low-density a-InGaZnO4 (ρ = 5.24 g/cm³), In atom (bonded to 5 O; 2.84 Å from the defect) at interstitial H (charge +1; as a hydroxyl; nearest metals Zn at 2.4 Å, Zn at 2.4 Å, Zn at 2.7 Å, In at 2.8 Å and Ga at 2.9 Å); r2SCAN (remark: such values missed their lab check, which had only other elements; a learned potential made the glass; includes a lasting rearrangement of the glass); ¹¹⁵In quadrupolar coupling constant C_Q: 140 MHz; asymmetry parameter η of the electric field gradient tensor: 0.74